Computed values

We ran B2GP-PLYP-D3(BJ)//ωB97X-D3(BJ) on dissociative electron ionisation of an isolated NHF molecule giving neutral NF, H⁺ and 2 outgoing electrons (remark: not checked against measurements) and found that its thermochemical threshold Eth(0 K) is 16.64 eV.